Simulation summary

PBEsol ΔSCF on r²SCAN+rVV10 geometries run on Ru(0001), with a quarter layer of O in hcp hollows (2×2), Cl atom (bonded to Ru of the surface; one of 3 alike) of reacted SnCl4 (split into Cl3Sn (on O and Ru) and Cl (on Ru)), coverage 0.99 per nm² (remark: its lab check passed, but had no case like this; other products may be lower) finished: Cl 2p3/2 BE (vs. EF, one-point calibration to experiment) = 198.03 eV